Calculated properties

r2SCAN run on an O vacancy near the interface of amorphous ZrO2 on amorphous Al2O3, 0.9 Å into the amorphous Al2O3 from interface 1, at a site bonded to 2 Al + 1 Zr (remark: one site in one model; a metastable level in HSE06; includes a wider rearrangement of the stack; not converged with the cell's size; a lower structure may be missing; the same calculation in HSE06 missed its lab check) finished: transition level above valence band of amorphous ZrO2 (+2/+1) = 3.56 eV